Simulation summary

Cu_W point defect in suspended monolayer 2H-WSe2 was studied in rev-vdW-DF2, where its lowest-energy charge state for a mid-gap Fermi level equals 0.00 e.